## KBaFe$_{2}$O$_{6}$ in P4/mmm
r2SCAN results
formation energy: -1.7 eV per atom

## CsBeSF in P-6m2
HSE06 results
formation energy: -2.0 eV per atom

## RbAgMn$_{3}$Se$_{4}$ in Cmm2
r²SCAN+rVV10 results
formation energy: -0.9 eV per atom

## Ba2Co2As2Cl in I4/mmm
r²SCAN+rVV10 results
formation energy: -1.1 eV per atom

## RbGdPt6B2 in P6/mmm
r2SCAN results
formation energy: -0.5 eV per atom

## bismuth manganite (BiMnO$_{3}$) in R3
r²SCAN+U results
formation energy: -1.7 eV per atom

## Mg$_{2}$NiIrO$_{6}$ in R3
r²SCAN+U results
formation energy: -1.8 eV per atom

## NaCoAlH$_{5}$ in P4/nmm
PBE results
formation energy: -0.2 eV per atom

## TaNbN$_{2}$ in I-4
r2SCAN results
formation energy: -1.1 eV per atom

## CaYTi2O6 in Imm2
r2SCAN results
formation energy: -3.5 eV per atom

## Co$_{5}$O$_{8}$ in F-43m
r²SCAN+rVV10 results
formation energy: -1.3 eV per atom

## NaSr$_{2}$RhO$_{6}$ in P2$_{1}$/c
PBEsol results
formation energy: -1.7 eV per atom